Simulation summary

1. diamond cubic Si (Fd-3m), Ga on Si's site next to a vacancy of Si, charge -1, spin 1, about C3v symmetry, nucleus: Ga with 3 Si at 2.39 Å, part of the defect, 3.73 Å from the atom with the most spin: PBEsol on HSE06 geometries atomic spin population (Voronoi partitioning) 0.007 electrons
2. monoclinic hafnium dioxide, (Si_Hf + V_Hf) complex, charge -3, spin 1/2, about C1 symmetry, nucleus: Hf with 7 O at 2.02 to 2.26 Å, 3.65 Å from the atom with the most spin: r²SCAN on HSE06 geometries atomic spin population (Voronoi partitioning) 0.000 electrons
3. 4H-carborundum, W_i, 4H polytype, charge +1, spin 1/2, about C3v symmetry, nucleus: C with 4 Si at 1.82 to 2.05 Å and 1 W at 2.19 Å, 2.19 Å from the atom with the most spin, mean of 3 alike: r²SCAN on HSE06 geometries atomic spin population (Voronoi partitioning) 0.067 electrons